First-principles data

We ran non-spin-polarized r2SCAN+rVV10//rev-vdW-DF2 in VASP on the reaction SiOCH(CH2N(CH3)2)(CH3)* → dmap* + Si* on NiSi(111) (dmap: 1-dimethylamino-2-propoxide) (remark: the same calculation in rev-vdW-DF2 missed its lab check; these minima needn't be the lowest) and found that its forward energy barrier measured from the nearest reactant-side minimum along the reaction path is 0.021 eV and its E$_{a}$,rev from the local minimum directly following the TS is 1.070 eV.
We ran r2SCAN+rVV10 on a freestanding (-111)-oriented monoclinic ZrO$_{2}$ (P21/c) thin film with a thickness of 5 cation layers (1 H$_{2}$O adsorbed on each surface per 44 Å² cell) (remark: this method missed its lab check) and found that its surface formation energy (mean of both faces, relative to the crystal and free H2O at 0 K) is 0.80 J/m² and its energy of adsorption on the initially bare film, per H$_{2}$O (negative when energetically favoured) is -1.560 eV.